First-principles data

Within RPBE ΔSCF on r2SCAN+rVV10 geometries, a surface Ru atom (bonded to 9 Ru, and to O of the adsorbate; 1.2 Å below the adsorbate-free surface's top heavy atom) beside intact adsorbed acetic acid on Ru(0001), with a quarter layer of O in hcp hollows (2×2) (coverage 0.99 per nm²) is found to have a Ru 3d5/2 core-level binding energy relative to E$_{F}$ (calibrated against one experimental peak) of 279.76 eV and a ruthenium 3d5/2 core-electron binding energy shift (ΔCEBE) from the same level in the substrate of -0.23 eV.